DFT results

- amorphous InGaZnO4 (cooled at 3 K/ps), O atom (neighbours Ga at 1.84 Å (which has 4 O), Zn at 1.94 Å (4 O), In at 2.09 Å (5 O); 2.54 Å from the defect) at interstitial H (charge 0; as H on metal; nearest metals Zn at 1.8 Å, Ga at 2.7 Å, Zn at 2.8 Å, Ga at 3.1 Å and Ga at 3.2 Å): HSE06 on r2SCAN geometries (remark: a learned potential made the glass; this form is never the stable one in HSE06) integrated s spin density within the atom's PAW sphere 0.005 electrons, p-projected spin density integrated over the atomic PAW sphere 0.040 electrons